We ran r2SCAN on MoGd2O6 (I4_1/acd) and found that its average on-site IFC (Gd) is 214 N/m, its average on-site IFC (Mo) is 851 N/m and its average on-site IFC (O) is 219 N/m. When AlTb (Pbcm) is calculated with r2SCAN, the maximum phonon frequency is 342 cm⁻¹, the average phonon wavenumber is 162 cm⁻¹, the Debye temperature from the first moment of the phonon density of states is 311 K, the widest phononic band gap is 39 cm⁻¹, the zero-point energy correction is 30.2 meV atom⁻¹ and the gravimetric heat capacity at constant volume (298 K) is 0.252 kJ/(kg K).